Computed values

| Compound | Symmetry | Functional | Electronic density of states near the Fermi level (within about 0.2 eV) [states/eV per atom] | Spin polarization near EF [%] | Largest local spin magnetic moment μ_spin [Bohr magnetons] |
|---|---|---|---|---|---|
| L12 Pt3Ni | Pm-3m | rSCAN | 1.328 | -45.14 | 0.990 |